Q: What does r²SCAN give for Al$_{3}$PtMg$_{2}$ in P6$_{3}$/mmc (remark: metallic, and in good metals electrons carry most of the heat)?
A: The B/G ratio is 1.72, the speed of longitudinal sound waves is 5.84 km/s, the v$_{t}$ is 3.35 km/s, the Debye-averaged speed of sound is 3.72 km/s, the Debye temp. is 431 K and the κ$_{L}$,min is 1.1 W/m-K.